{"formula": "amorphous InGaZnO4 (cooled at 270 K/ps)", "case": "In atom (neighbours O at 2.02, 2.07, 2.09, 2.25, 2.31 and 2.52 Å; nearest metal Ga at 3.00 Å; 4.8 Å from the defect) at an O vacancy holding one H (charge 0; as H on metal; the missing O was bonded to 1 In, 1 Ga and 2 Zn; nearest metals Ga at 1.9 Å, Zn at 2.4 Å, Zn at 2.5 Å, In at 2.9 Å and Ga at 3.4 Å)", "xc": "LAK on r2SCAN geometries", "remark": "a learned potential made the glass; this form is never the stable one in HSE06", "site-projected s spin magnetisation (PAW sphere) [electrons]": -0.001, "l = 1 projected spin population in the atom's PAW augmentation sphere [electrons]": -0.002, "local d spin magnetization in the PAW sphere [electrons]": -0.001}